First-principles data

According to DFT-r2SCAN, CaLuHf2N4 (space group #74) has a smallest unscreened plasma frequency for any polarisation direction of 4.76 eV, a largest principal value of the plasma frequency tensor of 5.11 eV, a plasma frequency along the a axis of 5.11 eV, an intraband plasma frequency for b-axis polarisation of 5.07 eV, a c-axis plasma frequency of 4.76 eV and a root mean square Fermi velocity of 9.17 10⁵ m/s.